Computed values

[DFT (r2SCAN)] orthorhombic CaAu6Zn6 (No. 71): shear modulus = 25.2 GPa, Young's modulus = 70.1 GPa, Poisson ratio = 0.39, density = 12.4 g/cm³, hydrostatic bulk modulus = 107 GPa, universal anisotropy index = 1.2